| Formula | Symmetry | System | Theory | Remark | Local magnetic moment on the solute atom [Bohr magnetons] | Difference in total spin moment between the defective and perfect supercells, M(defect) − M(perfect) [Bohr magnetons] |
|---|---|---|---|---|---|---|
| theta-TaN | P-6m2 | cobalt-vacancy pair (Co_Ta–v_Ta), minimum-energy geometry along the jump path | r²SCAN | not checked against measurements | 2.0 | 2.8 |
| bcc Fe | Im-3m | magnesium on a lattice site | PBEsol | - | 0.0 | -4.1 |